Simulation summary

crystal, system, theory, remark, result
aqueous [MoO3(C6H5O)(OH)]²⁻, "distorted trigonal bipyramidal, singlet, ligand bound by 1 phenolic O; ligand, in any protonation state: phenolate", ωB97M-V/SMD//B3LYP-D4 with no outer waters, -, Wiberg bond order from Mo to the ligand's phenolic O 0.28; smallest Mo–O Wiberg index among the oxo groups 1.43; highest Mo–oxo Wiberg bond order 1.47; Mo–hydroxido Wiberg BO 0.60
an adatom of Sb on free-standing monolayer 1T-ZrS2, -, rev-vdW-DF2, such values missed their lab check, acceptor ionization energy (-/0) 1.17 eV; acceptor level (-/0) below Ec -0.03 eV; ε(0/-1) − E_vac -5.42 eV